First-principles data

ZrBr2I2 (P-1), neutral Br vacancy, 30-atom cell / r²SCAN+D3(BJ) / mean radial displacement of the defect's first coordination shell (positive outward) 0.699 Å / maximum host-atom displacement Δr$_{max}$ 0.734 Å
SnSTe (R3m, No. 160), neutral sulfur vacancy (site 1 of 2), simulation box of 24 atoms / r2SCAN meta-GGA / mean radial displacement of the defect's first coordination shell (positive outward) -0.050 Å / maximum host-atom displacement Δr$_{max}$ 0.465 Å